Simulation summary

| compound | case | theory | remark | E_bind (> 0 if bound) relative to interstitial H 6.0 Å into amorphous InGaZnO₄, EF at VBM (a-InGaZnO₄) [eV] | Eb(H) referenced to H interstitial 6.0 Å inside a-InGaZnO₄, bound > 0, EF = midgap of a-InGaZnO₄ [eV] | energy to release H to an interstitial site 6.0 Å into amorphous InGaZnO₄, Fermi level at the CBM of amorphous InGaZnO₄ [eV] |
|---|---|---|---|---|---|---|
| Mg_Ga with added H near the a-SiO₂/a-InGaZnO₄ interface | at a depth of 2.7 Å in amorphous InGaZnO₄ from interface 1 | HSE06 | one site in one model; not checked against measurements | -0.30 | 0.49 | 0.49 |